[DFT (PBEsol)] L21 MnFe2Si, +3.6% [110]/[001] shear strain: lowest optical phonon at the zone centre (negative if imaginary) = 242.8 cm⁻¹
[DFT (PBEsol)] TaV4Mo3 in P4/mmm: lowest optical phonon at the zone centre (negative if imaginary) = 119.5 cm⁻¹, resistivity from phonons at 300 K (in the basal plane) = 11.42 μΩ cm, resistivity from phonons at 300 K (along c) = 10.90 μΩ cm, electron-phonon coupling constant λ = 0.734, electrons' mean free path at 300 K = 5.582 nm
[SCAN] C40 VSi2, (11-20) plane strained biaxially by -1%: density of states within about 0.2 eV of the Fermi level = 0.524 states/eV per atom, energy relative to the unstrained cell = 4.306 meV/atom, mean in-plane stress, positive in tension = -5.372 GPa
[r2SCAN meta-GGA] GaAl2As3 in Imm2, no. 44, under 3 GPa: volume = 22 Å³/atom
[DFT (PBEsol)] CrFe2Pd2 in I4/mmm, no. 139, under 4.5 GPa (remark: doubtful): magnetic moment = 0.7 μB/atom
[r2SCAN meta-GGA] La2Ag4Zn3In in Amm2, no. 38: transverse speed of sound in a polycrystal = 1.121 km/s, elastic Debye temperature = 135.8 K
[optPBE-vdW] Sn3Se4Te2 in C2/m, no. 12: formation energy = -0.2 eV/atom
[vdW-DF-cx] Al4NAs3 in Amm2, +3% biaxial strain in the (010) plane (remark: doubtful: the average over energy may be far from the value at the Fermi level itself, and can even change the other way): density of states within about 0.2 eV of the Fermi level = 0.126 states/eV per atom
[PET-MAD-S 1.6 (machine-learned potential)] La3O4I in P4/mmm, no. 123: bulk modulus = 65 GPa
[HSE06 hybrid DFT] ordered Cd0.25Zn0.75Te in Pm, no. 6: theoretical smallest direct gap = 1.939 eV
[HSEsol] In3NPAs in P3m1, no. 156, under 4 GPa: theoretical band gap = 0.0 eV
[DFT (PBEsol)] Pd2CdZn6 in P-62m, no. 189: density of states within about 0.2 eV of the Fermi level = 0.305 states/eV per atom
[r2SCAN meta-GGA] Pb3Se2Te in P-3m1: lowest optical phonon at the zone centre (negative if imaginary) = 20.79 cm⁻¹
[r2SCAN meta-GGA] Ba4BiSb3O10 in P1, no. 1 (remark: doubtful: two programs disagree under PBEsol): electron effective mass = 0.87 m_e
[DFT-LDA] PSeCl in P21/m, no. 11: formation energy = -0.4 eV/atom
[DFT-LDA] SrHf2Pt2 in I4/mmm, no. 139: volume = 22 Å³/atom
[r2SCAN meta-GGA] LaNiSi2 in R-3m, no. 166: resistivity times mean free path, ρλ (in the basal plane) = 15.02 10⁻¹⁶ Ω m², resistivity times mean free path, ρλ (along c) = 18.63 10⁻¹⁶ Ω m²
[r²SCAN+D3(BJ)-ATM] orthorhombic perovskite LaYO3, under 9 GPa (remark: without LO-TO splitting): highest zone-center phonon = 658 cm-1
[TM] Ag2FePbS4 in Fmm2, no. 42: magnetic moment = 0.0 μB/atom
[r²SCAN+D3(BJ)] SbS in P-3m1, no. 164: lowest optical phonon at the zone centre (negative if imaginary) = 15.19 cm⁻¹
[r2SCAN meta-GGA] Ga7P4Sb3 in R3m, no. 160: lowest optical phonon at the zone centre (negative if imaginary) = 32.83 cm⁻¹, mean lattice thermal conductivity at 300 K = 17.48 W/(m K), lattice thermal conductivity across the c axis at 300 K = 20.41 W/(m K), lattice thermal conductivity along the c axis at 300 K = 11.63 W/(m K), mean lattice thermal conductivity at 300 K with a single isotope of each element = 17.86 W/(m K)
[HSE06 hybrid DFT] NiWO4 in P2/c, no. 13, (001) plane strained biaxially by +1% (remark: not the ground state): lowest optical phonon at the zone centre (negative if imaginary) = 93.02 cm⁻¹
[DFT-LDA] NbAu in Cmme, no. 67: theoretical band gap = 0.0 eV
[SCAN+rVV10] HfMo in Fd-3m, no. 227: density of states within about 0.2 eV of the Fermi level = 1.078 states/eV per atom, mean Fermi velocity = 5.565 10⁵ m/s